DFT results

compound & space group & theory & remark & energy of mixing from Sr3FeSn2O9 and Ba3FeSn2O9 in the P-3m1 structure [meV/atom] \\
\hline
Ba2SrFeSn2O9 & P3m1 & MACE-MPA-0 (machine-learned potential) & doubtful: the cell and its end members may not have kept one structure & 3.388 \\